With PBE, we obtain for Hf₃SnO₈ [Immm] a calculated smallest direct gap of 2.598 eV.

With HSE06, we obtain for a free-standing 2D crystal of MoSe₂ (keeping the MoS₂ lattice) a calculated band gap of 1.94 eV.

In experiments on unstrained InP (sphalerite, F-43m), the band gap is 1.35 eV (at Γ). With GW (G₀W₀@LDA), we obtain for InP (-1% (001) biaxial strain) a calculated band gap of 1.29 eV.

With r²SCAN, we obtain for Rb2LaLuS4 [C2/m] a calculated smallest direct gap of 2.901 eV.